Computed values

Ag₂ZnGeSeS₃ (#8) by r²SCAN → density 4.95 g/cm³, energy above competing phases 36 meV/atom, cohesive energy 3.24 eV/atom